Calculated properties

Crystal  Space group  Case  Functional  Remark  Thermopower S with 1e+18 carriers/cm³ at 600 K [uV/K]  Thermopower S with 1e+19 carriers/cm³ at 600 K [uV/K]  Thermopower S with 1e+20 carriers/cm³ at 600 K [uV/K]  Thermopower S with 1e+21 carriers/cm³ at 600 K [uV/K]
CaLaBiTe  R3m  holes  r2SCAN + SOC  The undoped crystal's own electrons and holes change the coefficient by 10 μV/K or more up to 10¹⁹ per cm³ at 300 K, up to 10¹⁹ at 600 K and up to 10²⁰ at 900 K, and the second set's often at heavier doping and lower temperature too. Those values, of which some even have their sign reversed, hang on the gap, and on giving electrons and holes the same relaxation time. r2SCAN usually makes a gap too narrow. HSE06 gives these bands a gap of 0.14 eV  -95  6  142  54